Simulation summary

Task: estimate the r2SCAN+rVV10 on rescaled rev-vdW-DF2 geometries result for atomic phosphorus incorporated interstitially just below the (111)-oriented Mo surface (1.9 P atoms/nm², most stable site 2.15 to 4.3 Å deep) (remark: the same calculation in rev-vdW-DF2 missed its lab check on pure metals; run without spin, though it may be magnetic; metastable, as a structure with a displaced host atom lies over 1 eV lower).
Answer: absorption energy of P relative to PH3(g) − 3/2 H2(g) (negative = exothermic) 3.26 eV and energy with respect to surface-adsorbed P 5.98 eV